{"compound": "Ti2Ru4AlSi", "space_group": "P4/mmm", "method": "r²SCAN", "bulk modulus B_0 [GPa]": 245}
{"compound": "cubic Ca3MgSe4", "space_group": "Pm-3m", "method": "the study of doping limits (r2SCAN+rVV10, against HSE06's band edges)", "E_C − E_F at the n-type doping limit [eV]": -0.28}
{"compound": "tetragonal Cu3SiTe4", "space_group": "I-42m", "method": "HSEsol", "total magnetic moment per atom [μB/atom]": 0.00}
{"compound": "cubic TiO (titanium monoxide)", "space_group": "F-43m", "experiment": "TiO (NaCl-related): density 4927 kg/m³; TiO (phase not stated): cohesive energy 6.44 eV per atom", "method": "r²SCAN", "volumetric mass density [g/cm³]": 5.09, "atomisation energy per atom [eV per atom]": 6.46, "DOS at the Fermi level [per eV per atom]": 0.387}
{"compound": "KSbO2", "space_group": "C2/c", "method": "r2SCAN+rVV10", "formation enthalpy [eV per atom]": -1.70}
{"compound": "cubic ZrAuIn", "space_group": "F-43m", "method": "r²SCAN", "formation enthalpy [eV per atom]": -0.61}
{"compound": "monoclinic CoNiPt", "space_group": "P2/m", "method": "r²SCAN", "formation enthalpy [eV per atom]": -0.07}
{"compound": "hexagonal Ir2B(0001)", "space_group": "P6_3/mmc", "method": "r²SCAN", "surface energy σ [J m⁻²]": 2.06}